Computed values

Within r²SCAN, Y3Au3Sb4 [I-43d] is found to have a formation enthalpy of -0.93 eV atom⁻¹.